Relaxed structures from a DFT study of Al on Si's site near the interface of SiO2 on the polar faces of Al0.25Ga0.75N

They can include metastable forms and reference structures, such as a clean host or a free molecule. Learned potentials proposed many of the starting structures, and made any amorphous part.

A periodic cell (Al21Ga59H6N75O73Si32, net moment 1 μB), relaxed in r2SCAN:
266
Lattice="11.4786 0 0 -0.4415 11.4701 0 0.8757 -0.6175 24.9292" pbc="T T T"
N 2.291 8.847 0.441
N 8.468 7.195 0.565
N 4.618 11.07 0.599
N 9.383 4.163 0.703
N 3.28 5.726 0.733
N 0.13 6.455 0.7
N 5.41 7.941 0.704
N 6.229 4.908 0.761
N 1.876 0.422 0.869
N 7.216 1.91 0.88
N 1.025 3.403 0.859
N 10.752 9.564 0.863
N 7.771 10.326 0.864
N 10.372 1.144 0.957
N 4.121 2.703 0.957
Ga 4.08 9.303 1.22
Ga 3.738 0.854 1.321
Ga 11.14 4.709 1.338
Ga 8.021 5.416 1.284
Ga 1.892 7.04 1.257
Ga 10.275 7.718 1.257
Ga 7.203 8.524 1.34
Al 1.047 10.069 1.287
Ga 6.789 0.09 1.366
Ga 9.007 2.399 1.422
Ga 2.773 3.984 1.437
Al 5.005 6.188 1.391
Al 9.48 10.86 1.438
Al 0.591 1.665 1.47
Ga 5.901 3.179 1.502
N 10.27 7.733 3.237
N 4.101 9.237 3.23
N 1.1 9.996 3.207
N 6.771 0.101 3.316
N 3.724 0.866 3.293
N 0.627 1.656 3.334
N 11.165 4.701 3.293
N 8.028 5.458 3.269
N 5 6.231 3.292
N 1.964 7.025 3.257
N 7.151 8.498 3.288
N 9.442 10.805 3.319
N 8.97 2.416 3.367
N 5.904 3.218 3.418
N 2.803 4.009 3.371
Ga 1.948 0.338 3.886
Ga 10.323 1.133 3.936
Ga 9.39 4.221 3.937
Al 6.313 4.987 3.934
Al 3.254 5.763 3.912
Ga 0.16 6.493 3.882
Ga 8.51 7.235 3.909
Al 5.417 8.001 3.88
Al 2.377 8.771 3.886
Ga 10.78 9.514 3.871
Ga 7.66 10.287 3.929
Ga 4.57 11.03 3.925
Ga 7.205 1.886 3.977
Ga 4.118 2.665 3.952
Ga 1.025 3.449 3.955
N 1.94 0.353 5.833
N 6.324 4.986 5.831
N 3.231 5.77 5.818
N 5.413 8.04 5.793
N 2.404 8.752 5.818
N 10.777 9.527 5.823
N 10.321 1.125 5.875
N 7.192 1.853 5.915
N 4.115 2.663 5.894
N 0.995 3.458 5.889
N 9.443 4.228 5.887
N 0.187 6.464 5.862
N 8.524 7.259 5.865
N 7.625 10.324 5.888
N 4.6 11.021 5.894
Al 1.927 6.997 6.428
Al 6.767 0.1 6.492
Ga 3.702 0.854 6.485
Ga 0.619 1.635 6.479
Ga 8.983 2.411 6.464
Ga 5.898 3.199 6.497
Ga 2.782 3.973 6.46
Al 11.185 4.711 6.463
Ga 8.081 5.476 6.525
Ga 5.009 6.26 6.511
Ga 10.306 7.758 6.466
Ga 7.176 8.521 6.505
Al 4.141 9.269 6.46
Ga 1.058 10.045 6.463
Ga 9.434 10.794 6.457
N 1.935 6.974 8.331
N 6.768 0.12 8.39
N 3.68 0.9 8.441
N 0.658 1.589 8.425
N 8.985 2.398 8.388
N 2.817 3.933 8.399
N 11.189 4.682 8.352
N 10.284 7.787 8.418
N 4.184 9.245 8.375
N 1.074 10.109 8.432
N 9.447 10.781 8.396
N 5.872 3.239 8.454
N 8.042 5.457 8.483
N 5.066 6.258 8.509
N 7.139 8.494 8.473
Al 4.123 2.688 8.949
Ga 0.126 6.48 8.95
Ga 2.386 8.773 8.926
Ga 10.319 1.114 8.984
Ga 7.215 1.92 9.032
Ga 1.04 3.403 9.041
Ga 9.423 4.179 9.028
Ga 3.279 5.698 9.039
Ga 7.667 10.296 9.011
Ga 4.568 11.056 9.035
Al 1.968 0.383 9.057
Al 6.326 4.963 9.141
Ga 8.523 7.256 9.11
Ga 10.787 9.552 9.087
Al 5.428 8.021 9.159
N 4.094 2.743 10.786
N 10.312 1.13 10.888
N 9.449 4.112 10.947
N 0.161 6.506 10.876
N 2.371 8.698 10.861
N 7.707 10.302 10.929
N 2.007 0.404 11.008
N 7.268 1.926 10.983
N 1.002 3.321 10.988
N 3.21 5.734 11.027
N 4.546 11.036 11.021
N 6.329 4.943 11.107
N 8.547 7.257 11.053
N 10.84 9.593 11.09
Al 1.884 6.968 11.201
N 5.353 8.09 11.152
Ga 6.804 0.123 11.533
Ga 3.822 1.015 11.527
Ga 11.217 4.688 11.527
Al 0.563 1.549 11.57
Al 9.031 2.373 11.575
Ga 5.832 3.091 11.583
Ga 1.195 10.067 11.585
Ga 9.444 10.843 11.559
Ga 2.76 3.905 11.66
Ga 8.167 5.428 11.664
Ga 7.225 8.554 11.693
Al 3.956 9.351 11.664
Ga 4.981 6.229 11.809
Ga 10.34 7.756 11.754
O 5.087 1.951 13.018
O 2.71 9.768 13.101
O 11.731 0.959 13.185
H 2.794 3.795 13.18
O 6.97 -0.06 13.301
O 9.324 2.129 13.264
O 11.433 5.163 13.262
H 10.534 7.864 13.271
O 8.754 5.262 13.368
O 7.545 8.915 13.461
O 4.988 6.034 13.63
O 9.111 11.035 13.739
Si 10.317 1.081 13.973
Si 7.523 10.409 14.053
Si 10.139 5.244 14.208
Si 5.235 2.259 14.629
O 3.27 7.698 14.613
O 6.426 3.389 14.727
Si 3.027 9.288 14.674
O 4.433 10.024 14.91
Si 4.143 6.362 14.968
O 3.759 2.72 15.103
O 10.203 3.98 15.198
O 10.139 6.542 15.199
O 3.008 5.228 15.26
O 10.655 1.448 15.507
O 5.625 1.008 15.56
O 6.945 10.476 15.572
O 1.19 3.222 15.688
Si 2.725 3.733 15.822
O 1.891 9.601 15.771
O 7.803 5.563 15.851
Si 5.396 10.909 15.863
Si 11.104 2.944 16.019
Si 7.162 4.052 16.033
O 5.058 6.591 16.322
Si 8.979 6.644 16.318
O 8.663 8.239 16.536
O 8.169 2.979 16.702
O 10.932 9.643 16.654
O 5.947 4.262 17.084
Si 0.997 9.418 17.134
O 3.051 3.718 17.383
Si 9.495 9.364 17.382
O 4.896 10.567 17.352
O 10.649 3.079 17.573
Si 5.623 5.754 17.636
O 8.622 10.714 17.627
O 9.487 6.137 17.763
O 1.179 7.962 17.844
Si 9.086 2.956 18.058
O 1.464 10.573 18.192
O 6.948 6.276 18.438
Si 3.167 4.594 18.718
O 4.442 5.593 18.714
O 8.944 1.569 18.848
O 1.881 5.556 18.849
Si 5.393 -0.406 18.893
O 9.889 8.891 18.88
Si 8.501 0.031 18.951
O 8.544 4.129 19.035
Si 8.439 5.76 18.963
O 6.918 -0.007 19.138
O 4.507 0.949 19.067
Si 1.484 7.091 19.212
Si 1.677 -0.378 19.727
O 3.37 3.447 19.827
O 4.481 9.825 19.839
O 2.778 7.798 19.904
O 2.123 1.159 19.968
Si 3.585 1.866 20.053
O 11.168 10.926 20.101
O 11.744 6.965 20.232
Si 9.968 9.841 20.215
O 8.864 6.411 20.34
O 8.65 10.773 20.269
Si 3.292 9.108 20.686
O 2.095 10.197 20.765
Al 10.261 7.099 21.115
O 10.121 8.818 21.409
O 4.345 1.88 21.479
O 5.862 -0.22 22.104
O 3.638 8.677 22.228
Si 5.238 1.174 22.588
O 10.218 6.422 22.773
O 1.555 7.321 23.24
O 6.134 8.634 23.171
O 5.317 4.152 23.26
O 11.534 4.158 23.313
O 10.152 1.874 23.43
O 6.423 1.979 23.362
O 8.785 4.071 23.375
O 2.72 4.744 23.363
O 1.546 0.895 23.509
O 7.423 6.231 23.45
O 4.716 6.584 23.531
Si 2.687 8.395 23.532
O 8.215 -0.562 23.58
O 8.704 8.321 23.592
Ga 6.032 10.367 23.557
O 4.133 0.64 23.717
Ga 7.028 3.794 23.738
Ga 1.109 5.592 23.651
Si 8.995 6.742 23.736
O 1.995 9.877 23.666
O 10.355 10.337 23.701
Si 10.203 3.431 23.809
Ga 11.285 0.59 23.902
Si 4.175 5.081 23.863
Si 6.172 7.232 23.853
Si 2.711 -0.048 24.038
Si 8.869 9.846 24.016
H 8.079 1.266 24.784
H 1.921 2.783 24.762
H 11.568 9.029 24.77
H 5.081 2.135 24.873

A periodic cell (Al21Ga59H6N75O73Si32, charge -1), relaxed in HSE06:
266
Lattice="11.4786 0 0 -0.4415 11.4701 0 0.8757 -0.6175 24.9292" pbc="T T T"
N 2.294 8.839 0.457
N 8.467 7.181 0.574
N 4.616 11.063 0.611
N 9.381 4.154 0.718
N 3.275 5.721 0.745
N 0.13 6.447 0.715
N 5.409 7.934 0.72
N 6.222 4.894 0.774
N 1.876 0.414 0.886
N 7.212 1.903 0.897
N 1.024 3.395 0.871
N 10.755 9.554 0.875
N 7.766 10.32 0.89
N 10.369 1.142 0.972
N 4.122 2.696 0.976
Ga 4.081 9.297 1.222
Ga 3.74 0.847 1.325
Ga 11.138 4.7 1.341
Ga 8.011 5.406 1.28
Ga 1.893 7.034 1.26
Ga 10.271 7.708 1.26
Ga 7.202 8.512 1.339
Al 1.05 10.061 1.29
Ga 6.783 0.083 1.37
Ga 9.001 2.392 1.428
Ga 2.776 3.978 1.439
Al 5.002 6.176 1.392
Al 9.482 10.854 1.435
Al 0.589 1.657 1.476
Ga 5.898 3.172 1.516
N 10.266 7.723 3.242
N 4.098 9.23 3.236
N 1.098 9.986 3.213
N 6.766 0.092 3.324
N 3.722 0.858 3.301
N 0.626 1.648 3.34
N 11.161 4.694 3.297
N 8.025 5.449 3.271
N 4.996 6.222 3.296
N 1.96 7.017 3.263
N 7.148 8.488 3.291
N 9.44 10.796 3.321
N 8.966 2.407 3.374
N 5.901 3.209 3.431
N 2.8 4.002 3.376
Ga 1.947 0.329 3.882
Ga 10.32 1.123 3.929
Ga 9.385 4.213 3.935
Al 6.309 4.979 3.932
Al 3.251 5.756 3.912
Ga 0.157 6.484 3.881
Ga 8.503 7.225 3.907
Al 5.413 7.992 3.877
Al 2.377 8.76 3.886
Ga 10.777 9.504 3.866
Ga 7.656 10.278 3.921
Ga 4.567 11.021 3.926
Ga 7.202 1.876 3.979
Ga 4.114 2.659 3.953
Ga 1.022 3.443 3.951
N 1.936 0.343 5.83
N 6.319 4.978 5.829
N 3.228 5.761 5.818
N 5.409 8.03 5.79
N 2.4 8.743 5.818
N 10.773 9.517 5.818
N 10.317 1.115 5.869
N 7.187 1.844 5.916
N 4.109 2.653 5.895
N 0.99 3.448 5.885
N 9.438 4.219 5.883
N 0.182 6.455 5.859
N 8.518 7.25 5.862
N 7.621 10.314 5.883
N 4.594 11.011 5.894
Al 1.923 6.986 6.422
Ga 9.429 10.784 6.448
Al 6.763 0.09 6.486
Ga 3.696 0.844 6.48
Ga 0.614 1.625 6.47
Ga 8.98 2.4 6.456
Ga 5.892 3.191 6.491
Ga 2.776 3.964 6.455
Al 11.18 4.701 6.456
Ga 8.075 5.467 6.52
Ga 5.005 6.252 6.504
Ga 10.3 7.748 6.459
Ga 7.17 8.512 6.498
Al 4.138 9.258 6.453
Ga 1.053 10.036 6.455
N 11.183 4.671 8.339
N 1.93 6.965 8.326
N 6.761 0.11 8.382
N 3.674 0.889 8.434
N 0.652 1.581 8.416
N 8.979 2.387 8.376
N 5.866 3.232 8.445
N 2.81 3.924 8.391
N 10.277 7.776 8.407
N 4.178 9.235 8.367
N 1.067 10.098 8.422
N 9.44 10.769 8.384
N 8.035 5.447 8.473
N 5.061 6.25 8.499
N 7.133 8.485 8.464
Al 4.117 2.681 8.937
Ga 0.117 6.468 8.933
Ga 2.382 8.764 8.912
Al 1.959 0.373 9.044
Ga 10.311 1.103 8.967
Ga 7.21 1.912 9.017
Ga 1.032 3.394 9.033
Ga 9.417 4.167 9.016
Ga 3.276 5.688 9.028
Ga 7.66 10.286 8.998
Ga 4.562 11.045 9.023
Al 6.321 4.956 9.136
Ga 8.514 7.244 9.101
Al 5.423 8.011 9.15
Ga 10.778 9.541 9.075
N 4.089 2.731 10.771
N 2.361 8.691 10.846
N 10.304 1.117 10.868
N 9.438 4.106 10.926
N 0.156 6.494 10.854
N 7.7 10.295 10.914
N 2 0.391 10.994
N 7.26 1.917 10.965
N 0.993 3.312 10.977
N 3.203 5.728 11.009
N 8.537 7.247 11.039
N 4.537 11.025 11.008
N 6.318 4.935 11.098
N 5.346 8.081 11.139
N 10.831 9.584 11.073
Al 1.875 6.957 11.168
Ga 6.799 0.115 11.514
Ga 3.812 1.004 11.497
Al 0.552 1.541 11.544
Al 9.028 2.368 11.544
Ga 11.201 4.679 11.519
Ga 9.437 10.835 11.544
Ga 5.825 3.083 11.567
Ga 2.75 3.896 11.642
Ga 1.181 10.054 11.558
Ga 8.168 5.411 11.66
Ga 10.333 7.74 11.736
Ga 7.222 8.546 11.677
Al 3.946 9.337 11.652
Ga 4.972 6.22 11.798
O 5.083 1.971 13.009
O 2.716 9.724 13.097
O 11.72 0.941 13.155
O 9.322 2.124 13.23
H 2.807 3.79 13.164
O 11.409 5.179 13.243
O 6.954 -0.068 13.28
H 10.539 7.854 13.255
O 8.731 5.278 13.363
O 7.534 8.921 13.44
O 4.968 6.051 13.62
O 9.094 11.038 13.709
Si 10.309 1.079 13.942
Si 7.509 10.41 14.031
Si 10.112 5.251 14.187
Si 5.225 2.263 14.621
O 6.408 3.395 14.736
O 3.272 7.691 14.656
Si 3.02 9.275 14.682
O 4.412 10.03 14.919
Si 4.141 6.349 14.974
O 3.748 2.707 15.101
O 10.202 3.979 15.169
O 3.009 5.211 15.246
O 10.122 6.534 15.199
O 5.619 1.006 15.538
O 10.654 1.449 15.47
O 6.934 10.478 15.549
O 1.185 3.215 15.678
Si 2.718 3.723 15.818
O 1.878 9.589 15.773
O 7.79 5.559 15.868
Si 5.389 10.913 15.856
Si 11.095 2.944 15.992
Si 7.155 4.051 16.037
O 5.059 6.554 16.326
Si 8.975 6.63 16.325
O 8.664 8.224 16.554
O 8.17 2.976 16.684
O 10.932 9.618 16.664
O 5.952 4.24 17.101
Si 0.995 9.395 17.145
O 3.04 3.716 17.375
Si 9.497 9.348 17.396
O 4.908 10.581 17.35
O 10.641 3.063 17.546
Si 5.625 5.73 17.648
O 8.622 10.699 17.623
O 9.481 6.12 17.765
O 1.186 7.945 17.855
Si 9.082 2.95 18.041
O 1.454 10.559 18.195
O 6.944 6.255 18.449
Si 3.162 4.576 18.72
O 4.442 5.566 18.718
O 8.927 1.562 18.818
Si 5.405 -0.433 18.903
Si 8.508 0.021 18.944
O 1.882 5.533 18.863
O 9.888 8.896 18.895
O 8.547 4.114 19.025
Si 8.441 5.747 18.97
O 6.929 -0.046 19.148
O 4.527 0.921 19.098
Si 1.471 7.064 19.231
Si 1.686 -0.402 19.735
O 3.375 3.415 19.812
O 4.487 9.781 19.818
O 2.784 7.764 19.901
O 2.147 1.128 19.988
Si 3.606 1.843 20.076
O 11.185 10.905 20.125
O 11.739 6.957 20.241
Si 9.969 9.835 20.239
O 8.864 6.396 20.339
O 8.673 10.8 20.264
Si 3.3 9.072 20.676
O 2.113 10.166 20.753
Al 10.254 7.117 21.107
O 10.064 8.819 21.427
O 4.368 1.89 21.497
O 5.791 -0.248 22.131
O 3.631 8.638 22.219
Si 5.251 1.171 22.615
O 10.198 6.426 22.771
O 6.128 8.629 23.197
O 5.314 4.173 23.272
O 11.52 4.17 23.339
O 1.55 7.328 23.28
O 10.162 1.878 23.442
O 6.437 1.95 23.399
O 8.769 4.063 23.414
O 2.721 4.756 23.379
O 1.538 0.875 23.539
O 7.413 6.231 23.462
Si 2.703 8.384 23.539
Ga 6.035 10.369 23.544
O 8.218 -0.574 23.606
O 4.696 6.606 23.57
O 8.684 8.309 23.645
Ga 7.002 3.737 23.739
Ga 1.111 5.593 23.66
Si 8.983 6.731 23.739
O 2.04 9.877 23.68
O 4.119 0.686 23.752
Si 10.194 3.431 23.825
O 10.352 10.324 23.757
Ga 11.277 0.581 23.915
Si 4.18 5.089 23.868
Si 6.168 7.226 23.868
Si 8.863 9.832 24.043
Si 2.722 -0.046 24.056
H 8.057 1.261 24.802
H 1.92 2.766 24.776
H 11.572 9.023 24.784
H 5.094 2.119 24.893

A periodic cell (Al21Ga59H6N75O73Si32, charge -1), relaxed in HSE06:
266
Lattice="11.4786 0 0 -0.4415 11.4701 0 0.8757 -0.6175 24.9292" pbc="T T T"
N 2.335 8.825 0.458
N 8.522 7.114 0.596
N 4.699 11.05 0.559
N 9.428 4.11 0.717
N 3.317 5.696 0.741
N 0.181 6.429 0.727
N 5.446 7.904 0.718
N 6.265 4.864 0.778
N 1.926 0.39 0.882
N 10.391 1.071 0.927
N 7.247 1.868 0.882
N 1.055 3.367 0.873
N 10.771 9.542 0.859
N 4.16 2.675 0.968
Ga 4.142 9.293 1.21
N 7.751 10.291 1.159
Ga 3.8 0.817 1.3
Ga 8.055 5.361 1.303
Ga 1.944 7.018 1.274
Ga 10.308 7.695 1.269
Ga 7.245 8.523 1.337
Al 1.07 10.044 1.288
Ga 6.838 0.041 1.408
Ga 9.039 2.338 1.417
Ga 2.809 3.95 1.439
Ga 11.176 4.677 1.351
Al 5.045 6.153 1.398
Al 9.445 10.799 1.446
Al 0.611 1.617 1.457
Ga 5.937 3.138 1.519
N 10.298 7.703 3.248
N 4.131 9.217 3.228
N 1.131 9.964 3.209
N 3.745 0.838 3.286
N 0.647 1.631 3.325
N 11.19 4.675 3.302
N 8.057 5.413 3.283
N 5.019 6.197 3.3
N 1.993 6.998 3.268
N 7.167 8.42 3.322
N 6.759 0.108 3.373
N 8.998 2.378 3.366
N 5.927 3.194 3.432
N 2.827 3.981 3.375
N 9.511 10.787 3.353
Ga 7.683 10.256 3.819
Ga 1.969 0.313 3.867
Ga 10.352 1.101 3.942
Ga 4.141 2.635 3.948
Ga 1.048 3.419 3.946
Ga 9.415 4.181 3.937
Al 6.335 4.961 3.937
Al 3.278 5.733 3.916
Ga 0.185 6.467 3.884
Ga 8.53 7.197 3.914
Al 5.439 7.969 3.883
Al 2.41 8.746 3.882
Ga 10.812 9.487 3.876
Ga 4.584 11.008 3.939
Ga 7.228 1.865 3.994
N 1.951 0.332 5.824
N 6.336 4.964 5.835
N 3.244 5.745 5.823
N 5.417 8.014 5.799
N 2.418 8.729 5.819
N 10.796 9.498 5.831
N 10.335 1.107 5.883
N 7.207 1.84 5.931
N 4.126 2.638 5.894
N 1.008 3.432 5.883
N 9.457 4.202 5.889
N 0.203 6.438 5.865
N 8.542 7.229 5.872
N 7.637 10.3 5.853
N 4.601 10.997 5.908
Al 1.941 6.974 6.422
Ga 9.434 10.767 6.428
Al 6.785 0.072 6.465
Ga 3.708 0.831 6.481
Ga 0.631 1.611 6.472
Ga 8.998 2.388 6.466
Ga 5.907 3.179 6.493
Ga 2.791 3.948 6.452
Al 11.198 4.685 6.455
Ga 8.093 5.452 6.522
Ga 5.022 6.24 6.505
Ga 10.319 7.733 6.461
Ga 7.19 8.509 6.473
Al 4.152 9.245 6.457
Ga 1.071 10.025 6.453
N 11.192 4.661 8.343
N 1.939 6.959 8.331
N 6.769 0.103 8.376
N 3.677 0.882 8.44
N 0.659 1.574 8.422
N 8.986 2.381 8.388
N 2.815 3.915 8.393
N 10.286 7.766 8.411
N 4.185 9.227 8.374
N 1.078 10.093 8.425
N 9.447 10.762 8.381
N 5.869 3.225 8.452
N 8.041 5.437 8.48
N 5.068 6.242 8.503
N 7.14 8.478 8.455
Al 4.12 2.673 8.937
Ga 0.124 6.459 8.93
Ga 2.39 8.76 8.912
Al 1.962 0.367 9.048
Ga 10.318 1.095 8.963
Ga 7.212 1.904 9.013
Ga 1.038 3.386 9.036
Ga 9.423 4.162 9.018
Ga 3.284 5.679 9.024
Ga 7.665 10.277 8.986
Ga 4.57 11.04 9.014
Al 6.324 4.948 9.137
Ga 8.518 7.24 9.092
Al 5.433 8.005 9.142
Ga 10.786 9.535 9.063
N 4.082 2.727 10.773
N 10.301 1.118 10.871
N 9.434 4.108 10.932
N 0.157 6.491 10.854
N 2.363 8.688 10.85
N 7.696 10.293 10.912
N 1.989 0.391 11.002
N 7.249 1.916 10.969
N 0.989 3.312 10.988
N 3.203 5.723 11.009
N 8.535 7.249 11.036
N 4.532 11.026 11.009
N 6.307 4.934 11.105
N 5.346 8.082 11.14
N 10.833 9.582 11.069
Al 1.877 6.954 11.155
Ga 6.796 0.112 11.508
Ga 3.799 1 11.493
Al 9.019 2.369 11.539
Ga 11.198 4.681 11.52
Ga 9.436 10.832 11.514
Al 0.545 1.541 11.556
Ga 5.814 3.08 11.569
Ga 2.748 3.894 11.644
Ga 8.158 5.414 11.646
Al 3.946 9.339 11.637
Ga 1.18 10.051 11.568
Ga 10.334 7.741 11.724
Ga 7.221 8.546 11.678
Ga 4.964 6.224 11.796
O 5.029 1.989 13.032
O 2.654 9.763 13.095
O 11.698 0.961 13.175
O 9.294 2.133 13.231
H 2.805 3.792 13.169
O 11.369 5.206 13.246
H 10.53 7.865 13.245
O 6.932 -0.058 13.28
O 8.68 5.297 13.366
O 7.516 8.931 13.448
O 4.918 6.099 13.629
O 9.071 11.049 13.745
Si 10.278 1.091 13.948
Si 7.489 10.423 14.033
Si 10.066 5.285 14.174
Si 5.166 2.293 14.636
O 3.185 7.723 14.644
O 6.327 3.452 14.727
Si 2.965 9.312 14.672
O 4.368 10.056 14.893
Si 4.068 6.392 14.963
O 3.709 2.736 15.182
O 10.151 4.023 15.167
O 2.954 5.239 15.242
O 10.06 6.575 15.188
O 5.59 1.034 15.544
O 10.6 1.484 15.481
O 6.893 10.49 15.55
O 1.129 3.237 15.656
Si 2.65 3.766 15.837
O 7.685 5.66 15.843
O 1.858 9.631 15.808
Si 5.347 10.931 15.834
Si 11.041 2.983 15.978
Si 7.061 4.146 16.007
O 4.956 6.625 16.334
Si 8.898 6.694 16.289
O 8.623 8.296 16.54
O 8.106 3.103 16.649
O 10.924 9.628 16.74
O 5.859 4.312 17.083
Si 0.999 9.409 17.184
O 4.855 10.578 17.324
O 2.864 3.818 17.416
Si 9.458 9.393 17.396
O 10.582 3.142 17.534
Si 5.508 5.79 17.645
O 8.626 10.771 17.599
O 9.378 6.194 17.745
O 1.193 7.949 17.877
Si 9.014 3.066 17.997
O 1.438 10.555 18.265
O 6.829 6.321 18.445
O 8.817 1.669 18.739
O 4.33 5.616 18.721
Si 3.061 4.611 18.791
Si 5.366 -0.438 18.875
Si 8.453 0.131 18.866
Si 8.328 5.823 18.938
O 9.768 8.945 18.941
O 8.473 4.199 19.016
O 6.894 -0.037 19.097
O 4.468 0.9 19.077
O 1.781 5.561 19.077
Si 1.428 7.139 19.304
Si 1.722 -0.409 19.81
O 3.364 3.409 19.824
O 4.508 9.768 19.807
O 2.127 1.137 20.048
O 2.752 7.806 19.956
Si 3.606 1.838 20.102
O 9.134 -0.449 20.209
Si 9.878 9.961 20.191
O 8.756 6.497 20.298
O 11.633 7.244 20.262
O 11.233 10.796 20.253
Si 3.349 9.085 20.726
O 2.192 10.212 20.82
Al 10.136 7.133 21.093
O 4.444 1.845 21.477
O 9.631 8.966 21.485
O 5.886 -0.291 22.152
O 3.702 8.626 22.245
Si 5.319 1.122 22.619
O 10.183 6.449 22.701
Si 9.212 9.648 23.039
O 6.258 8.582 23.157
O 8.042 10.703 23.174
O 5.377 4.149 23.272
O 11.54 4.213 23.334
O 1.61 7.308 23.265
O 6.51 1.915 23.387
O 10.242 1.871 23.41
O 8.823 4.052 23.415
O 2.789 4.727 23.358
O 10.611 10.296 23.422
O 7.483 6.232 23.471
Ga 6.272 10.329 23.509
O 1.599 0.889 23.566
O 4.755 6.583 23.559
Si 2.755 8.372 23.562
O 4.171 0.665 23.735
Ga 1.201 5.571 23.693
O 2.089 9.865 23.669
Si 10.25 3.415 23.83
Ga 7.058 3.701 23.757
Si 9.045 6.685 23.791
O 8.89 8.295 23.813
Ga 11.322 0.541 23.901
Si 4.242 5.066 23.87
Si 6.224 7.204 23.879
Si 2.772 -0.059 24.056
H 8.086 1.251 24.789
H 1.951 2.73 24.778
H 11.578 9.017 24.77
H 5.125 2.107 24.886
